First-principles data

diniobium pentoxide (041) in Cmcm, orthorhombic was studied in DFT (r2SCAN), where its E_surf equals 0.51 J m⁻². CeB₂C (011̄2) in R3̄m, rhombohedral was studied in DFT (r2SCAN), where its E_surf equals 1.52 J m⁻². Within rev-vdW-DF2, Ni(ClO4)2 in R-3 is found to have an energy barrier for interlayer sliding of 3.69 meV/Å^2 and a sliding barrier ΔE_slide (larger value if there are two inequivalent gaps) of 3.69 meV/Å^2. Within DFT (r2SCAN), interstitial Cu in ZrTiN2 in R-3m is found to have a single-atom copper binding energy in the host of -5.99 eV, a relaxation volume of one Cu interstitial of 17.2 Å3 and a difference in total cell magnetic moment (with minus without one interstitial Cu atom) of 0.00 μB. K₂CdO₂ in Pbcn, orthorhombic was studied in DFT (r2SCAN), where its shear modulus G equals 18 GPa and its Young's modulus of elasticity equals 48 GPa. Within r²SCAN+rVV10, SiSe2 in P21/c is found to have a heat of formation of -0.50 eV atom⁻¹. In the lab, SiSe2 (phase not stated) shows a formation enthalpy of -177.6 kJ/mol (single crystal, 298.15 K, fluorine combustion calorimetry). Within DFT (r2SCAN), Hf₂Rh₃In₂ in R3m, rhombohedral is found to have an incompressibility of 160 GPa. Within r²SCAN+rVV10, UC5O6N2H2 in C2/c is found to have an incompressibility of 28 GPa. InSiSe₃ in P3̄1m, trigonal was studied in hybrid DFT (HSE06), where its computed Eg equals 1.47 eV. Within the study of a defect (r²SCAN, against HSE06's band edges), a Beᵢ center in Ag₂HgSiTe₄ in I4̄2m, tetragonal is found to have a formation energy of the defect with the Fermi level at mid-gap, under growth conditions that favour it of 1.56 eV and an energy to form the interstitial from its elemental reservoir at a mid-gap Fermi level of 0.62 eV. Ho₄SiTe₃ in Cmmm, orthorhombic was studied in r²SCAN+rVV10, where its volume equals 27.4 Å^3/atom. Within evGW0, Mg₄Te₃Se in Pmm2, orthorhombic is found to have a computed Eg of 3.93 eV. Within DFT (r2SCAN), HfZr₄N (213̄0) in P6₃/mmc, hexagonal is found to have an E_surf of 1.92 J m⁻². Pr₃OsO₇ in Cmcm, orthorhombic was studied in hybrid DFT (HSE06) (remark: 4f moments left out), where its magnetic moment per atom equals 0.00 μB/atom. Within DFT (r2SCAN), ferrielectric copper indium phosphorus sulfide is found to have a DOS effective mass of electrons mde of 0.40 m_e, a DOS effective mass md* for holes of 3.82 m_e, a minimum energy separation to the next conduction band for states near the CBM of 0.19 eV, a lightest principal electron mass of 0.27 m_e, an electron effective mass in the heaviest direction of 0.99 m_e and a splitting between the spin-up and spin-down conduction band minima of 0.00 eV. Within revTPSS, Mo3Ni3C in Fd-3m is found to have a heat of formation of -0.10 eV atom⁻¹. Y₃ZrO₆ in R3̄, rhombohedral was studied in r²SCAN+rVV10, where its heat of formation equals -3.73 eV atom⁻¹. V3S4 in P63/m was studied in DFT (PBEsol), where its shear modulus G equals 65 GPa and its Young's modulus of elasticity equals 160 GPa. Ba₆AgIn₃ in Amm2, orthorhombic was studied in r²SCAN+rVV10, where its area-averaged γ of the equilibrium crystal shape (ECS) equals 0.54 J m⁻², its Wulff area fraction of the main facet family equals 19 %, its equilibrium crystal shape (ECS) flatness equals 1.106, its elongation of the equilibrium crystal shape equals 1.01, its sphericity of the Wulff shape equals 0.97 and its ΔEf (5 nm particle) equals -0.193 eV atom⁻¹. Within hybrid DFT (HSE06), Ga₃₂Al₁₅SbO₇₂ in P3, trigonal is found to have a computed Eg of 2.62 eV. Within r²SCANh, Bi₇Cd₁₆ScSb₈O₄₈ in R3, rhombohedral is found to have a heat of formation of -1.46 eV atom⁻¹. Within DFT (r2SCAN), Y2CdGe2 in Cmmm is found to have a crystallographic density Dx of 6.29 g/cm³, a cohesive energy of 4.11 eV atom⁻¹ and a density of states at the Fermi level of 0.335 per eV per atom. Mg₂SeS in P4̄m2, tetragonal was studied in HSEsol, where its heat of formation equals -1.48 eV atom⁻¹. Li₇Ti₇Nb₅O₃₀ in P3, trigonal was studied in r²SCAN+rVV10, where its heat of formation equals -2.99 eV atom⁻¹.